crystal & symmetry & method & refractive index & Δn & measured \\
\hline
K2GeF6 & P-3m1 & r2SCAN, of the electrons alone, at long wavelengths & 1.424 & 0.012 & refractive index = 1.381 (single crystal, at 589 nm, along c) \\
Sr$_{2}$ScSbO$_{6}$ & Fm$\bar{3}$m, #225 & r2SCAN, of the electrons alone, at long wavelengths & 1.970 & 0.000 & - \\
Cs$_{3}$CoF$_{6}$ & Fm$\bar{3}$m, #225 & r2SCAN, of the electrons alone, at long wavelengths & 1.570 & 0.000 & - \\
zinc-blende BeTe & - & r2SCAN, of the electrons alone & 2.623 & 0.000 & refractive index = 2.65 (at 589 nm) \\